Sb2OSeTe in R3m, rhombohedral; PBE+D3 (remark: doubtful: the gap is so narrow that the bands may be crossed or inverted); calculated band gap: 0.11 eV